B2NP (space group Pmn21, orthorhombic) by PET-MAD-S 1.6+D3(BJ) (machine-learned potential) -> Hill shear modulus 196.8 GPa, polycrystalline Young's modulus (Hill) 458.0 GPa, Voigt-Reuss-Hill Poisson ratio ν_VRH 0.163, Vickers hardness (empirical model) 29.72 GPa, polycrystalline longitudinal elastic wave velocity vl 12.33 km s⁻¹, polycrystalline shear wave velocity 7.820 km s⁻¹
W4Pt (space group R-3m, rhombohedral), same cell size and shape as V4Pt by rev-vdW-DF2 -> N(E) within ~0.2 eV of EF 0.760 states/eV per atom
ZrTi2ZnIn2 (space group I4/mmm, tetragonal) by PET-OMat-S (machine-learned potential) -> Hill shear modulus 42.89 GPa, polycrystalline Young's modulus (Hill) 111.7 GPa, highest zone-center phonon frequency of the computed cell 242.0 cm^-1, Zr3ZnIn2–Ti3ZnIn2 mixing energy (P4/mmm endmembers as reference) 4.305 meV/atom, Voigt-Reuss-Hill Poisson ratio ν_VRH 0.302, polycrystalline longitudinal elastic wave velocity vl 4.644 km s⁻¹
Co2WSi3 (space group P-4m2) by DFT (PBEsol) -> cell volume per atom 13.3 Å^3/atom
Ba2Mg3O5 (space group Immm, orthorhombic) by DFT (PBEsol) -> ΔEf -2.57 eV/atom
chalcopyrite silver thiogallate, (110) in-plane biaxial strain of +1.5% by PET-OMat-S (machine-learned potential) -> E_strained − E_unstrained 3.173 meV/atom, half-trace of the in-plane stress tensor (compression negative) 1.503 GPa
Mn2InGe (space group P4/mmm, tetragonal) by PET-OMat-S (machine-learned potential) (remark: without LO-TO splitting) -> maximum zone-center phonon frequency (no LO-TO splitting) 220 cm^-1
Pd2Tl3 (space group P-3m1, trigonal) by rVV10 -> ΔEf -0.10 eV/atom
Ba2ScBiO6 (space group R-3, rhombohedral) by WC -> electron band mass 0.55 m₀
CsRbLi2S2 (space group P4mm, tetragonal) by AFQMC -> atomisation energy per atom 3.225 eV/atom
La2Ni3PdAs4 (space group C222, orthorhombic) by MS-PBEl (remark: doubtful: it includes the strain energy of another functional's geometry) -> LaNi2As2–LaPd2As2 mixing energy (I4/mmm endmembers as reference) 14.68 meV/atom
NaAlP2SeS5 (space group P1, triclinic) by PET-MAD-S 1.6+D3(BJ) (machine-learned potential) -> incompressibility 29 GPa
hexagonal diamond Si (space group P63/mmc), +0.5% uniaxial strain along [0001] by modified Tersoff (force field) -> E_strained − E_unstrained 0.286 meV/atom, σ (uniaxial, tension positive) 0.915 GPa
SrTaIr2Al (space group I-4m2, tetragonal) by v2-sregTM -> N(E) within ~0.2 eV of EF 0.715 states/eV per atom
BaSrAsI (space group R3m), -1.6% biaxial strain in the (11-20) plane by hybrid DFT (HSE06) -> calculated bandgap energy 1.97 eV
CoPt3Si8 (space group Pm-3m, cubic) by DFT (LDA) -> N(E) within ~0.4 eV of EF 0.191 states/eV per atom, CoSi2–PtSi2 mixing energy (Fm-3m endmembers as reference) -9.450 meV/atom
CaPdCuGa2 (space group I-4m2, tetragonal) by SCAN -> N(E) within ~0.2 eV of EF 0.415 states/eV per atom
Sr2SnO2SeS (space group Cm, monoclinic), (100) in-plane biaxial strain of -0.5% by DFT (PBEsol) (remark: without LO-TO splitting) -> maximum zone-center phonon frequency (no LO-TO splitting) 573 cm^-1
La2In3Sn (space group Cm, monoclinic) by DFT (PBEsol) -> lowest optical-branch frequency at the BZ center (negative for an imaginary mode) 52.19 cm^-1, electron-phonon coupling constant λ 0.348, electronic mean free path at T = 300 K 5.509 nm
In3Al2P2As3 (space group Imm2), +4.5% shear strain between [100] and [001] by MS0 -> calculated bandgap energy 1.03 eV
Sn2Ge3Se6 (space group C2, monoclinic) by DFT (PBEsol) -> calculated bandgap energy 0.00 eV
Cu3Au-type MnPt3, (111) in-plane biaxial strain of -1% by PBEsol+DMFT -> maximum PM-phase persistent d-shell moment 3.929 μ_B, largest instantaneous d-shell magnetic moment 4.040 μ_B
Cu2CrS4 (space group I-42m, tetragonal), at a pressure of 8 GPa by HISS -> calculated bandgap energy 1.33 eV
GeSiS2Se2 (space group C2, monoclinic) by hybrid DFT (HSE06) -> calculated bandgap energy 2.89 eV